Calculated properties

As measured, AgInTe2 (I-42d) has a smallest direct gap of 1.12 eV (300 K, absorption).
Task: estimate the revPBE result for AgInTe2 in I-42d.
Answer: calculated smallest direct gap 0.08 eV